- the gas-phase ligand exchange Rh(cod)Cp + Al(CH3)3 → Rh(CH3)(cod) + Al(CH3)2Cp, cod: 1,5-cyclooctadiene: ωB97M-V//ωB97X-D3(BJ) (remark: not checked against measurements) molar reaction enthalpy Δ_rH at T = 298 K 154.6 kJ/mol, Gibbs free energy change for the reaction at 100 °C and 1 bar 146.3 kJ/mol, Gibbs free energy change for the reaction at 200 °C and 1 bar 143.7 kJ/mol, Gibbs free energy change for the reaction at 300 °C and 1 bar 140.9 kJ/mol, Gibbs free energy change for the reaction at 400 °C and 1 bar 138.0 kJ/mol
- bare monoclinic ZrO2(-111), surface Zr atom (bonded to 5 O, and to Cl of the adsorbate; 0.8 Å below the adsorbate-free surface's top heavy atom) beside reacted AlCl3 (split into AlCl2 (on O and Zr) and Cl (on Zr)), coverage 0.75 per nm²: r²SCAN ΔSCF on r²SCAN+rVV10 geometries (remark: its lab check passed, but had no case like this; other products may be lower; less sure for a transition metal in a compound) Zr 3d5/2 chemical shift referenced to the substrate's own Zr 3d5/2 line -0.02 eV, initial-state contribution to the Zr 3d5/2 core-level shift relative to the substrate peak -0.17 eV, final-state component of the Zr 3d5/2 CLS (referenced to the substrate line) 0.15 eV
- gaseous ZrCl2I, name: dichloroiodozirconium: r²SCAN-D4//ωB97X-D3(BJ) (remark: not checked against measurements; probably a little low, as the bonds to iodine come out too short) vertical EA 1.25 eV
- molybdenum (321) surface with adsorbed CO, 1.11 nm² surface supercell: RPBE//rev-vdW-DF2 (remark: the surface itself rearranges; at best metastable in rev-vdW-DF2; a forced packing, past saturation; lies above a mixture of thinner and denser layers in rev-vdW-DF2) mean adsorption energy per adsorbate at 18.9 per nm² (negative values mean binding) -0.43 eV
- the gas-phase dissociation BMeBr2 → BBr2 + CH3: ωB97M-V//ωB97X-D3(BJ) (remark: not checked against measurements) energy required to break the bond at T = 0 K 4.57 eV
- amorphous In-Zn mixed oxide with a molar In-to-Zn ratio of 1:3, O atom (bonded to 1 In and 3 Zn; to 4 Zn without the defect; 3.73 Å from the defect) at an O vacancy (charge 0; the missing O was bonded to 1 In and 3 Zn; nearest metals Zn at 1.4 Å, Zn at 1.8 Å, In at 2.0 Å, Zn at 2.5 Å and Zn at 3.1 Å): r2SCAN meta-GGA (remark: such values missed their lab check; a learned potential made the glass; the structure isn't a minimum in HSE06) ¹⁷O NMR quadrupolar coupling parameter C_Q 3.48 MHz, η (EFG) 0.27
- near-interfacial (V_O + NH) defect in a-SiO2/a-InGaZnO4 heterostructure model 2, 1.7 Å from interface 1 on the amorphous SiO2 side: HISS (remark: one site in one model; one charge is only metastable; the passivant doesn't stay bonded at the defect; includes a wider rearrangement of the stack; the same calculation in HSE06 missed its lab check) (+4/+3) charge transition level above the a-InGaZnO4 VBM -0.41 eV
- m-HfO2(-111) chlorinated to 9.2 Cl per nm², reaction Hf* + 4 Cl* + CH4(g) → Hf vacancy + HfCl3(CH3)(g) + HCl(g) at a top Hf atom (originally bonded to 4 O and 3 Cl), surface unit cell of 1.31 nm²: RPBE//r²SCAN+rVV10 (remark: r2SCAN+rVV10 missed its lab check on which materials etch; includes the strain of a crowded layer; may include a rearrangement of the surface) net reaction energy per atom removed -0.43 eV
- LuNiSn4 (Cmmm, #65), r2SCAN-optimized geometry with lattice parameters a < c < b: r²SCAN + spin-orbit coupling + Boltzmann transport with a constant mean free path (remark: the same calculation in r2SCAN missed its lab check; a component's sign depends on the scattering that is assumed; so anisotropic that a polycrystal's value can lie far from the mean) ordinary Hall coefficient for B ∥ a and ω_cτ ≪ 1 at 295 K (R_H < 0 for electrons) 1.42 ×10⁻¹⁰ m³/C, ordinary Hall coefficient R_0 at 295 K in a weak field parallel to b (negative for electron-like carriers) -1.05 ×10⁻¹⁰ m³/C, low-field ordinary Hall coeff. (295 K, B ∥ c, n-type negative) 7.19 ×10⁻¹⁰ m³/C, direction-averaged ordinary low-field Hall coefficient R_H at 295 K (negative for electrons) 2.52 ×10⁻¹⁰ m³/C
- dissociation of adsorbed CH2C(O)CHC(CH2)O into adsorbed CH2C(O)CHC(CH)O and H on Co(0001): harmonic transition-state theory on rev-vdW-DF2 (remark: this method missed its lab check on barriers) log10 k_fwd (s⁻¹) at 200 °C 6.2, log10 k_fwd (s⁻¹) at 300 °C 7.5, log10 k_fwd (s⁻¹) at 400 °C 8.4, log10 of the backward rate constant in site⁻¹ s⁻¹ at 300 °C and unit coverages 8.5
- Ba2N (R-3m, #166): r²SCAN + Boltzmann transport with electron-phonon scattering (remark: this method missed its lab check; without dispersion, so weakly bound layers or chains may lie too far apart) ρ_ph along the a axis at 295 K 48.0 uOhm cm, electron-phonon resistivity at 295 K along [001] 967 uOhm cm, electron-phonon resistivity ρ_e-ph at 295 K (inverse of the orientationally averaged conductivity) 70.3 uOhm cm, λ_mfp at 295 K, from ρλ/ρ_e-ph 4.59 nm
- HfO4Zr (Pc, #7), Sb at the Hf position, polar orthorhombic phase, Hf and Zr in alternate (001) planes, charge -2, spin 1/2, about C1 symmetry, nucleus: Sb with 5 O at 2.04 to 2.45 Å, part of the defect, 3.32 Å from the atom with the most spin: r²SCAN on HSE06 geometries (remark: this charge is never the stable one; a lower, rearranged state exists; the isotropic part lacks core polarization; in a test radical the isotropic part was over 25% off the all-electron value) A_iso(¹²¹Sb) 302 MHz, anisotropic ¹²¹Sb hyperfine constant b (A∥ = a + 2b) 39.3 MHz
- the gas-phase dissociative ionization e⁻ + CoBr(CO)3 → Co(CO)3⁺ + Br + 2 e⁻: PBE0-D3(BJ)//ωB97X-D3(BJ) (remark: not checked against measurements; a ground state's spin is unsure) minimum energy thermochemically required for the reaction at 0 K 10.18 eV
- •N≡Ga3 center near the Si3N4 interface with polar GaN surfaces, 0.8 Å into the GaN from interface 2, the N face, (000-1), of GaN against Si3N4, total charge 0, reaction: N• + H2 → N-H + H: r²SCAN+rVV10 (remark: one path at one site in one model; the released atom ends up bonded, not free; the reactants have a lower arrangement; not checked against measurements) energy of the initial state with respect to the neutral dangling bond plus free H2 0.23 eV
- substitutional Co impurity at a lattice site 2.4 Å beneath the (111) surface of Al: RPBE on rescaled rev-vdW-DF2 geometries (remark: the same calculation in rev-vdW-DF2 missed its lab check on pure metals; a lower magnetic state may have been missed) substitution energy E_sub (Co from FM bulk Co, Al to bulk Al) -0.43 eV
- a-Ta2O5 slab with 4.7 surface OH per nm², reaction O-H* + SiMe3(NMe2) → O-SiMe3* + HNMe2 (SiMe3(NMe2) = (dimethylamino)trimethylsilane), 1.27 nm² surface unit cell: HSE06-D3(BJ)//r²SCAN+rVV10 (remark: not checked against measurements; one patch of a glass that a learned potential made; the slab has a lower form) reaction energy from the separated reactants to the adsorbed products -1.74 eV, net reaction energy with reactants and products at infinite separation -1.22 eV, energy of desorption of the volatile product 0.51 eV
- product complex of the gas-phase abstraction Ru(CH2CHCHCH2)(PhEt) + OH → Ru(cyclo[C(CHCH3)CHCHCHCHCH])(CH2CHCHCH2) + H2O, doublet; PhEt: ethylbenzene: ωB97X-D3(BJ) S − S(separated reactants) at 298 K and 1 bar -109.5 J/(mol K), Σq_Hirshfeld (atoms of reactant 1) 0.17 e, net unpaired spin population on the atoms from the first reactant 1.00
- bare Cu(111), C atom (bonded to 3 H, and to 3 Cu of the surface) of intact adsorbed CH3, coverage 1.14 per nm²: PBEsol ΔSCF on r²SCAN+rVV10 geometries (remark: not checked against measurements) ΔE_B(C 1s) relative to C bound to 4 H in CH4(g), with the adsorbate-free work function φ added to the Fermi-referenced E_B -2.16 eV
- pristine (001) facet of C54-type TiSi2, surface Ti atom (bonded to 7 Si, and to Ga of the adsorbate; level with the adsorbate-free surface's top heavy atom) beside reacted GaEt3 (split into C4H10Ga (on Si and Ti) and C2H5 (on Si and Ti)), 0.64 nm⁻² coverage: RPBE ΔSCF on r²SCAN+rVV10 geometries (remark: its lab check passed, but had no case like this; the thin slab distorts; the surface is metastable, as it has a lower form; other products may be lower) Ti 2p3/2 chemical shift referenced to the substrate's own Ti 2p3/2 line 0.55 eV
- the second transition state in the aqueous cleavage of the Si-N bond of Si(NH2)3-NHSiH3 (a cluster model of silicon nitride) by HF with H3O⁺, 3 further explicit waters, etchant at 1 mol/L, its parts already together, associative path; at this point: Si-O forms: ωB97M-V/SMD//B3LYP-D4 Wiberg index of the scissile Si–N bond to the leaving group 0.75, IAO charge on the central Si atom 1.80 e, q_IAO(leaving N) -1.20 e, Wiberg index for the partially formed Si-O bond 0.12
- the gas-phase silylation MoI4 + SiH4 → Mo(SiH3)I3 + HI: ωB97M-V//ωB97X-D3(BJ) (remark: not checked against measurements) transition-state enthalpy relative to the separated reactants at 298 K for the triplet pathway 123.3 kJ/mol
- diamond-cubic Ge (Fd-3m, #227), substitutional Co, N↑ − N↓ equivalent to 0 μB at q = +1 and 1 μB at q = 0: HISS (remark: may be a broken-symmetry spin state; one charge would lose its carrier to a band; this level is far from its measurements; such barriers missed their lab check, and real ones can be far lower) classical hole-capture energy barrier from the crossing of the configuration-coordinate curves, initial charge 0 0.18 eV, Marcus barrier for valence-band hole capture by the 0 charge state 0.18 eV
- amorphous In-Ga-Zn oxide (In:Ga:Zn = 4:1:1), O atom (bonded to 3 In and 1 Zn; 2.57 Å from the defect) at an O vacancy holding one H (charge -1; as H on metal; the missing O was bonded to 4 In; nearest metals Ga at 1.7 Å, In at 1.7 Å, In at 1.8 Å, In at 3.2 Å and Zn at 3.6 Å): r2SCAN meta-GGA (remark: such values missed their lab check; a learned potential made the glass; it may ionize in a larger cell; metals trap two of the electrons, and in HSE06 such forms are almost never as stable as charge +1) ¹⁷O NMR quadrupolar coupling parameter C_Q 1.44 MHz, η (EFG) 0.60
- gaseous Zr(OH), name: hydroxozirconium: ωB97M-V//ωB97X-D3(BJ) electronic energy of the quartet relative to the doublet 0.33 eV
- one iron atom on free-standing monolayer 1H-MoTe2 with oxygen in place of one tellurium of the upper face, adsorbed from above, 63-atom sheet supercell: r²SCAN+rVV10 E_HOMO − E_vac (atom side) -4.31 eV, E_LUMO vs. vacuum level on the side with the atom -3.98 eV
- surface-hydroxylated (0001) α-Al2O3 (areal density of bridging OH = 15.3 nm⁻²), adsorbed product of the step O-H* + SiH2Cl2 → O-SiH2Cl* + HCl, 0.73 nm⁻² coverage: r²SCAN on r²SCAN+rVV10 geometries (remark: the product may have lower forms) vacuum-level shift upon adsorption (vs. the adsorbate-free surface) 0.47 eV
- reaction Me-amd* → CH3NC(CH2)NCH3* + H* on Si-terminated IrSi(011) (axes b < a < c), Me-amd: N,N'-dimethylacetamidinate: optB88-vdW//rev-vdW-DF2 (remark: not checked against measurements) Δ_rE for separately adsorbed species 0.77 eV
- polar orthorhombic (Pca21) Hf0.5Zr0.5O2 with Al on 6.25% of the cation sites and compensating vacancies on 1.56% of the O sites, (111) film at +2% biaxial strain, one quasi-random Hf15Zr15Al2O63 cell: r²SCAN+rVV10 mean atomic charge of Al from Bader analysis 2.59 e, mean atomic charge of Hf from Bader analysis 2.73 e, mean atomic charge of Zr from Bader analysis 2.69 e, mean atomic charge of O from Bader analysis -1.37 e
- β-Ga2O3, O self-interstitial, charge -1, spin 1/2, about Ci symmetry, nucleus: Ga with 4 O at 1.83 to 1.91 Å, 4.58 Å from the atom with the most spin, mean of 2 alike: HSE06 hybrid DFT (remark: this charge is never the stable one) C_Q(⁶⁹Ga) 26.5 MHz, quadrupole asymmetry parameter 0.33, site spin magnetisation (Voronoi-cell integration) 0.001 electrons
- a (001) superlattice of rock-salt SrO and BaO, 2 and 1 cation planes in turn, stress-free, space group I4/mmm, pseudocubic axes a ≤ b: DFT-LDA (remark: the same calculation in r2SCAN+rVV10 missed its lab check) wavenumber of the soft transverse optical phonon polarised along a 145 cm⁻¹, frequency of the b-polarised soft phonon 145 cm⁻¹, soft-mode frequency along the c axis 78 cm⁻¹, a-axis soft-mode contribution normalized to the a-axis ionic dielectric constant 0.84, Δε_soft/ε_ion along b 0.84, soft-mode share of the c-axis lattice permittivity 0.96
- aqueous-phase hydrolysis of the Ge-Si linkage by water in the Ge(SiH3)3-SiH3 cluster representing SiGe, in neat water with 3 additional explicit waters, direct route without adduct formation: r²SCAN-D4/SMD//B3LYP-D4 (remark: this method missed its lab check; the change with temperature is unreliable; ωB97M-V's barriers for Ge and SiGe are far above those from measured etch rates) log10 of the reaction rate per bond in 1/s from the Eyring equation for pure water at 80 °C -20.1, log10 of the reaction rate per bond in 1/s from the Eyring equation for pure water at 160 °C -15.2
- PdSi in the amorphous state, quenched from the melt: DFT (PBEsol) (remark: a learned potential made the glass) typical nearest-neighbor distance r_NN among Pd atoms 2.78 angstrom, typical separation between each Pd atom and its closest Si atom 2.40 angstrom, typical nearest-neighbor distance r_NN among Si atoms 2.50 angstrom